Calculated properties

At the optB88-vdW//rev-vdW-DF2 level, IrCl(CO)3* → IrCl(CO)2* + CO* on Ir(111) (remark: this method puts whole depositions too far uphill) shows a reaction energy with each species adsorbed separately of -0.61 eV. According to PBE0-D3(BJ) on r²SCAN+rVV10 geometries, the reaction Zn-O + HF → Zn-F + H-O of one molecule with one Zn-O bond in InGaZnO4 glass (at one 2.05 Å bond picked for a low transition state, with the attacked Zn bonded to 4 O, and the leaving O to 2 Ga and 2 Zn at angles of 99°, 113° and 126° to the bond) (remark: the same calculation in r2SCAN+rVV10 missed its lab check on reaction energies; a learned potential made the glass; other bonds change too; the search is unsure in glasses with a metal; the molecule falls apart with no barrier) has a reaction energy ΔE referenced to the isolated molecule and the bare glass, negative if favorable of -0.31 eV. According to rev-vdW-DF2, the reaction CHNH2* → CNH2* + H* on Si/Ti-terminated C54-TiSi2(131) (axes a < b < c) (remark: not checked against measurements) has a reaction energy with each species adsorbed separately of 0.20 eV. According to optB88-vdW//rev-vdW-DF2, the step in which adsorbed MoF6 and adsorbed H react to give adsorbed MoF5 and adsorbed HF on Mo(110) (remark: this method puts whole depositions too far uphill; an adsorbed state has a lower form, perhaps behind a barrier) has a reaction energy with each species adsorbed separately of -0.08 eV. According to optB88-vdW//rev-vdW-DF2, dissociation of adsorbed TaF4 into TaF3* and F* on Al-terminated Al3Ta(110) (remark: this method puts whole depositions too far uphill) has a reaction energy with each species adsorbed separately of 0.24 eV. At the RPBE//rev-vdW-DF2 level, the dissociation step *Ti(NH)Br2 → *TiBr2 + *NH on the (100) facet of TiN terminated by both N and Ti (remark: this method puts whole depositions too far uphill) shows a reaction energy with each species adsorbed separately of 1.82 eV. At the ωB97M-V//r²SCAN+rVV10 level, the reaction O-H* + Ru(tmm)(CO)3 → O-Ru(CO)3(tmm·H)* (Ru(tmm)(CO)3 = tricarbonyl(trimethylenemethane)ruthenium) at a full inhibitor layer of butanal (bound by butanal + H* → C4H9O*; 3.0 per nm²), less one molecule per cell, on hydroxylated monoclinic ZrO2(-111), with 4.5 bridging OH per nm² (1.33 nm² cell) (remark: not checked against measurements) shows a reaction energy to the adsorbed products, relative to the separated reactants of -0.60 eV. According to RPBE//rev-vdW-DF2, Me-amd* + CH3OH* → HMe-amd* + CH3O* on the Ni(111) surface (HMe-amd: N,N'-dimethylacetamidine, Me-amd: N,N'-dimethylacetamidinate) (remark: not checked against measurements) has a reaction energy with each species adsorbed separately of 0.16 eV. According to r²SCAN+rVV10//rev-vdW-DF2, the reaction CH3CCHC* → CH2CCHC* + H* on Co/Si-terminated CoSi2(110) (remark: not checked against measurements) has a reaction energy with each species adsorbed separately of 0.08 eV. According to r²SCAN+rVV10//rev-vdW-DF2, the reaction HCOOH* → HCOO* + H* on Ru(0001) precovered with 1.3 PhEt per nm² (1.59 nm² cell, PhEt: ethylbenzene) (remark: not checked against measurements) has a reaction energy with each species adsorbed separately of -1.40 eV. At the optB88-vdW//rev-vdW-DF2 level, the reaction Cu(hfac)(cod)* → Cu(CF3C(O)CC(CF3)O)(cod)* + H* on Cu(111) (cod: 1,5-cyclooctadiene, hfac: hexafluoroacetylacetonate) (remark: this method puts whole depositions too far uphill) shows a reaction energy with each species adsorbed separately of 0.43 eV. At the r²SCAN+rVV10//rev-vdW-DF2 level, the reaction SiH3OCH3* → SiH2OCH3* + H* on Si-terminated NbSi2(10-12) (remark: not checked against measurements; the surface itself rearranges) shows a reaction energy with each species adsorbed separately of -0.62 eV. At the optB88-vdW//rev-vdW-DF2 level, the reaction SiN(C(CH3)(NCH3))(CH3)* → Me-amd* + Si* on Ru/Si-terminated CsCl-type RuSi(110) (Me-amd: N,N'-dimethylacetamidinate) (remark: not checked against measurements) shows a reaction energy with each species adsorbed separately of 0.22 eV. According to rev-vdW-DF2, CH4(ads) → CH3(ads) + H(ads) on Si-terminated tetragonal MoSi2(112) (remark: not checked against measurements) has a reaction energy with each species adsorbed separately of -0.76 eV. At the RPBE//rev-vdW-DF2 level, the decomposition of adsorbed Ta(NH2)I2 to adsorbed Ta(NH)I2 and adsorbed H on the nitrogen-terminated (10-11) face of ε-TaN (remark: this method puts whole depositions too far uphill) shows a reaction energy with each species adsorbed separately of -1.33 eV. At the r²SCAN on r²SCAN+rVV10 geometries level, the reaction Si-H + NH3 → Si-NH2 + H2 of one molecule with one Si-H bond in hydrogenated amorphous silicon carbide (a-SiC:H, 42 at.% H, Si40C44H60 cell) (at one 1.5 Å bond picked for a low product, with the attacked Si bonded to 1 H and 3 C, and the leaving H to 1 Si) (remark: the same calculation in r2SCAN+rVV10 missed its lab check on reaction energies; the glass is a bond-switching model) shows a reaction energy (relative to the gas-phase molecule and pristine glass, by-product in the gas phase, negative if exothermic) of -0.24 eV. According to optB88-vdW//r²SCAN+rVV10, the reaction Ru(tmm)(CO)3 → Ru(CO)3* + tmm* (Ru(tmm)(CO)3 = tricarbonyl(trimethylenemethane)ruthenium) on bare W(110) (1.13 nm² cell) (remark: not checked against measurements) has an energy change from isolated reactants to adsorbed products, surface annealed of -5.16 eV. According to r²SCAN+rVV10//rev-vdW-DF2, the step in which adsorbed CHCHCHCCCHO and adsorbed O react to give adsorbed CCHCHCCCHO and adsorbed OH on Rh(211) (remark: not checked against measurements; the slab's lower magnetic state isn't used) has a reaction energy with each species adsorbed separately of -0.62 eV. At the rev-vdW-DF2 on r²SCAN+rVV10 geometries level, the reaction B-C + NH3 → B-NH2 + H-C of one molecule with one B-C bond in amorphous SiBCN (hydrogen content 8 at.%, cell composition Si28B24N54C8H10) (mean over 3 typical bonds) (remark: the same calculation in r2SCAN+rVV10 missed its lab check on reaction energies; the glass is a bond-switching model; this glass's gap and easiest reactions may be those of defects) shows a reaction energy ΔE referenced to the isolated molecule and the bare glass, negative if favorable of -0.06 eV. At the RPBE//rev-vdW-DF2 level, the surface reaction HCO_ads → CH_ads + O_ads on CoAl(110), Al/Co termination (remark: not checked against measurements) shows a reaction energy with each species adsorbed separately of -0.67 eV. According to rev-vdW-DF2 on r²SCAN+rVV10 geometries, the reaction Al-O + H2O → Al-OH + H-O of one molecule with one Al-O bond in Al3O3N glass (at one 1.85 Å bond picked for a low transition state, with the attacked Al bonded to 4 O and 1 N, and the leaving O to 3 Al at angles of 132° and 139° to the bond) (remark: the same calculation in r2SCAN+rVV10 missed its lab check on reaction energies; a learned potential made the glass; other bonds change too; the search is unsure in glasses with a metal) has a reaction energy ΔE referenced to the isolated molecule and the bare glass, negative if favorable of -0.27 eV. According to rev-vdW-DF2, the reaction (EtCp)* → cyclo[C(CHCH3)CHCHCHCH]* + H* on Al/Ni-terminated NiAl(110) (remark: not checked against measurements) has a reaction energy with each species adsorbed separately of 0.20 eV. According to optB88-vdW//rev-vdW-DF2, the fragmentation of adsorbed SiClOH into OH and SiCl adspecies on Si-terminated t-WSi2(112) (remark: not checked against measurements) has a reaction energy with each species adsorbed separately of -0.16 eV. At the rev-vdW-DF2//r²SCAN+rVV10 level, the reaction OH* + HCOOH → O2CH* + H2O on OH-terminated amorphous Al2O3 (7.2 OH nm⁻²) (1.11 nm² cell) (remark: not checked against measurements; one patch of a glass that a learned potential made; other bonds change too; the slab has a lower form) shows an overall reaction energy, separated reactants to separated products of -0.03 eV and a reaction energy for desorption of the gaseous product of 1.08 eV. According to r²SCAN+rVV10, the reaction [C2H3O2]* + Ru(tmm)(CO)3 → [C2H3O2]Ru(tmm)(CO)2* + CO (Ru(tmm)(CO)3 = tricarbonyl(trimethylenemethane)ruthenium) at a full inhibitor layer of acetic acid (bound by AcOH + OH* → C2H3O2* + H2O; 6.7 per nm²), less one molecule per cell, on OH-terminated amorphous HfO2 (6.7 OH nm⁻²) (1.19 nm² cell) (remark: not checked against measurements; one patch of a glass that a learned potential made) has a reaction energy to the adsorbed products, relative to the separated reactants of 0.58 eV and an overall reaction energy, separated reactants to separated products of 0.77 eV. At the rev-vdW-DF2 level, the step in which adsorbed CH3CHCO and adsorbed O react to give adsorbed CH2CHCO and adsorbed OH on Co(0001) (remark: not checked against measurements) shows a reaction energy with each species adsorbed separately of -0.04 eV. According to HSE06-D3(BJ)//r²SCAN+rVV10, the reaction GeH4 → GeH3* + H* (with the H going to the surface's O, opening one of the surface's Si-O bonds) on methylated amorphous SiO2 (a model of SiOCH), with 2.8 Si-CH3 and 1.4 OH per nm² (1.45 nm² cell) (remark: not checked against measurements; one patch of a glass that a learned potential made; the slab may have a lower form) has an energy change from isolated reactants to adsorbed products, surface annealed of 0.25 eV. At the optB88-vdW//rev-vdW-DF2 level, the elementary step CH3CNHCH3* → CH3CNHCH2* + H* on the Ni-terminated (100) surface of δ-Ni2Si (axes b < a < c) (remark: not checked against measurements) shows a reaction energy with each species adsorbed separately of 0.26 eV. At the r²SCAN+rVV10//rev-vdW-DF2 level, the reaction Rh(Cp)* → Rh(cyclo[CCHCHCHCH])* + H* on Si-terminated MnP-type RhSi(011) (axes b < a < c) (remark: this method puts whole depositions too far uphill) shows a reaction energy with each species adsorbed separately of 0.38 eV. According to r²SCAN+rVV10, the reaction Si-Si + H2 → Si-H + H-Si of one molecule with one Si-Si bond in hydrogenated a-Si containing 10 atomic percent hydrogen (represented by H12Si108) (at one 2.44 Å bond picked as typical, with the attacked Si bonded to 4 Si, and the leaving Si to 4 Si at angles of 99°, 107° and 132° to the bond) (remark: this method missed its lab check on reaction energies; a learned potential made the glass; some cells of the glass have a lower form) has a reaction energy ΔE referenced to the isolated molecule and the bare glass, negative if favorable of 0.73 eV. At the r²SCAN+rVV10//rev-vdW-DF2 level, the reaction HfNI* → HfN* + I* on Hf/N-terminated HfN(100) (remark: this method puts whole depositions too far uphill; the program warned about an electronic state) shows a reaction energy with each species adsorbed separately of 0.35 eV. According to r²SCAN+rVV10, the reaction O-H* + Ti(NMe2)4 → O-Ti(NMe2)3* + HNMe2 (Ti(NMe2)4 = tetrakis(dimethylamido)titanium) on Cu2O(100) with a bridging OH density of 5.6 nm⁻², as a model of the native oxide on Cu (1.43 nm² cell) (remark: not checked against measurements) has a reaction energy to the adsorbed products, relative to the separated reactants of -1.79 eV, an overall reaction energy, separated reactants to separated products of -1.67 eV and a reaction energy for desorption of the gaseous product of 0.12 eV.